| Compound | Symmetry | System | Method | Mean isomer shift against Ir metal [mm/s] |
|---|---|---|---|---|
| Ti5MnIr6 | P2/m | 193Ir Mössbauer spectrum | r²SCAN | 1.16 |
| monoclinic Ir₂Co₃ | P2/c | 193Ir Mössbauer spectrum | r²SCAN | 0.68 |
| hexagonal Ir₅Co | P-62m | 193Ir Mössbauer spectrum | r²SCAN | 0.18 |
| Nb4Ru4Ir5 | I4/m | 193Ir Mössbauer spectrum | r²SCAN | 0.96 |